According to HSE06, a Si dangling bond (backed by three C) with added NH2 near the interface of SiO2 on the polar faces of 4H-SiC (model 3) (0.7 Å deep in 4H-SiC, interface 1, Si-face (0001) 4H-SiC/SiO2) (remark: one site in one model; the site was built around H, so may be tight; a lower structure may be missing; its depth differs with its charge; not checked against measurements) has a free-radical NH2 binding energy (positive for binding), total charge 0 unchanged of 4.42 eV, a binding energy (positive if bound) relative to a free NH2 radical (Fermi level at the VBM of 4H-SiC) of 2.88 eV, a binding energy (positive if bound) relative to a free NH2 radical (Fermi level at mid-gap of 4H-SiC) of 4.42 eV and a binding energy (positive if bound) relative to a free NH2 radical (Fermi level at the CBM of 4H-SiC) of 4.12 eV.